{"formula": "Mg3MoO6", "sg": "R3", "xc": "HSE06 with spin-orbit coupling", "calculated band gap Eg [eV]": 3.83}
{"formula": "TaHf2Si2", "sg": "No. 127", "case": "(211)-oriented surface", "xc": "BEEF-vdW, on RPBE's structures", "H adsorption energy (BEEF-vdW) [eV]": -1.20}
{"formula": "2H-vanadium(IV) selenide", "case": "double counting: following, kelvin: 600, wavelength: 633", "xc": "r²SCAN+DMFT at 600 K with a U on the anions, paramagnetic, from the conductivity under 0.5 eV", "remark": "as a metal, which may be false", "plasma energy ħω_p from σ1(ω) below 0.5 eV in dynamical mean-field theory [eV]": 1.76}
{"formula": "PdRh2Ta", "sg": "No. 139", "xc": "r2SCAN", "formation energy from the elements [eV per atom]": -0.48}
{"formula": "Sc6BiSe4", "sg": "No. 63", "xc": "r²SCAN+rVV10", "V/N [Å3/atom]": 21.5}
{"formula": "RuPrSi", "sg": "No. 129", "case": "(001)-oriented surface", "xc": "RPA, on RPBE's structures", "RPA adsorption energy of CO [eV]": -0.58}
{"formula": "Cu2TcI6", "sg": "R-3", "xc": "r²SCAN+rVV10", "sliding barrier ΔE_slide [meV Å⁻²]": 1.85, "sliding energy barrier (higher value if there are two interlayer gaps) [meV Å⁻²]": 1.85}
{"formula": "IrNi3Y4", "sg": "No. 25", "xc": "r2SCAN", "transport spin polarisation Pt (negative for minority spin) [%]": 0.00, "ħω_p (minimum over directions) [eV]": 2.38, "largest principal value of the plasma frequency tensor [eV]": 4.22, "resistivity–mean free path product [10⁻¹⁶ Ω m²]": 15.3, "resistivity–mean free path product along the most favorable axis [10⁻¹⁶ Ω m²]": 11.6, "resistivity times electron mean free path along the axis where the product is largest [10⁻¹⁶ Ω m²]": 33.8}
{"formula": "CuHf4Ge4", "sg": "No. 12", "case": "(001)-oriented surface", "xc": "r2SCAN", "electron work function [eV]": 4.18}
{"formula": "titanium(IV) oxide(B)", "xc": "r²SCAN+rVV10", "magnetic moment [μB/atom]": 0.00}
{"formula": "YPd2Si", "sg": "Pnma", "case": "neutral Pd vacancy, Pd-rich", "xc": "r2SCAN", "formation enthalpy [eV]": 2.09}
{"formula": "D019 InTi3", "sg": "No. 194", "xc": "r2SCAN", "V/N [Å3/atom]": 18.0}
{"formula": "Ca2HfO4", "sg": "Pbca", "xc": "r²SCAN+rVV10", "bulk modulus B0 [GPa]": 140}
{"formula": "Li3MnGa4", "sg": "I4/mmm", "case": "(101) surface", "xc": "r2SCAN", "remark": "perhaps lowered by a distortion", "E_surf [J m-2]": 0.69}
{"formula": "Ni2SbSe2", "sg": "No. 194", "xc": "r²SCAN+rVV10", "bulk modulus B0 [GPa]": 64}
{"formula": "Tc3Fe2Si3", "sg": "P63/mcm", "xc": "r2SCAN", "max. atomic moment [μB]": 2.19, "magnetic polarization J [T]": 0.00, "unsigned degree of spin polarisation at EF [%]": 0.00, "ferromagnetic stabilization energy relative to the lowest competing magnetic order [meV per magnetic atom]": -130}
{"formula": "Zn3CdS4", "sg": "No. 215", "case": "(100)-oriented surface", "xc": "the study of adsorption in HSE06 (starting from r²SCAN's structures)", "ΔE_ads(CO) at the HSE06 level [eV]": -0.13}
{"formula": "BeTa2", "sg": "No. 140", "xc": "r2SCAN", "formation energy from the elements [eV per atom]": -0.19}
{"formula": "Al2YSi2", "sg": "No. 164", "case": "(10-11)-oriented surface", "xc": "r2SCAN", "E_surf [J m-2]": 0.86}
{"formula": "Y166 (YMn6Sn6)", "sg": "No. 191", "xc": "r2SCAN", "V/N [Å3/atom]": 19.7}
{"formula": "Cu3PbS4", "sg": "No. 121", "xc": "r2SCAN", "V/N [Å3/atom]": 19.9}
{"formula": "CrCo4", "sg": "I4/m", "case": "(121) surface", "xc": "r2SCAN", "E_surf [J m-2]": 2.19}
{"formula": "SrMg11Pt", "sg": "C2/m", "xc": "r2SCAN", "V/N [Å3/atom]": 23.1}
{"formula": "D03 Ta3W", "sg": "Fm-3m", "case": "interstitial Ta", "xc": "r2SCAN", "remark": "with the framework broken", "Ta binding energy (one added atom) [eV]": -6.93}
{"formula": "Ta3CoBi12O28", "sg": "No. 1", "xc": "r2SCAN", "max. atomic moment [μB]": 2.10, "magnetic polarization J [T]": 0.00}
{"formula": "GaMn3V2", "sg": "No. 164", "case": "(11-20)-oriented surface", "xc": "r2SCAN", "remark": "on (11−20), next to Mn and V", "H2O dissociated-state energy with the fragments next to each other (r2SCAN meta-GGA) [eV]": -1.71}
{"formula": "MgAg2SiTe4", "sg": "No. 121", "case": "Si-site Mn", "xc": "r²SCAN+rVV10, against HSE06's band edges", "donor CTL below the CB minimum [eV]": 1.25, "acceptor transition level relative to the valence band maximum [eV]": 0.53, "min(ET − EV, EC − ET) for the deepest defect level [eV]": 0.53, "defect emission peak energy [eV]": 0.80, "defect capture barrier Eb (classical) [eV]": 1.74}
{"formula": "Al5Ni2Ho", "sg": "No. 71", "xc": "r2SCAN", "V/N [Å3/atom]": 16.0}
{"formula": "AlCu2Ni3", "sg": "No. 164", "xc": "PBEsol", "ħω_p (minimum over directions) [eV]": 3.34, "largest principal value of the plasma frequency tensor [eV]": 3.45, "Drude plasma frequency for E ∥ a [eV]": 3.34, "plasma frequency along the b axis [eV]": 3.34, "Drude plasma frequency for E ∥ c [eV]": 3.45, "Fermi velocity (RMS average) [10⁵ m/s]": 2.44}
{"formula": "W2CrPdO8", "sg": "No. 65", "xc": "r2SCAN", "modulus of elasticity in shear [GPa]": 90, "Young's modulus [GPa]": 237}
{"formula": "Ge2SiO6", "sg": "Ibam", "case": "(100) surface", "xc": "r2SCAN", "E_surf [J m-2]": 1.18}
{"formula": "ethenetetracarbonitrile (C6N4)", "sg": "No. 14", "case": "(10-2)-oriented surface", "xc": "r²SCAN+rVV10", "ionization potential (IP) [eV]": 8.32}